DFT results

formula	system	functional	shortest Ti–O distance around Ti (×2) [Å]	force constant k of the Ti–O stretch (2 nearest O atoms) [eV/Å²]	3rd shortest Ti–O interatomic distance [Å]	k_stretch(Ti–O) for the 3rd nearest O [eV/Å²]	interatomic distance r(Ti–O) to the 4th closest O atom [Å]	spring constant along the line from titanium to the 4th closest oxygen atom [eV/Å²]
beta-Ga2O3	substitutional Ti impurity at the Ga site (TiGa), charge state +1, on the octahedral gallium site	r²SCAN	1.89	10.3	1.93	7.3	2.02	3.8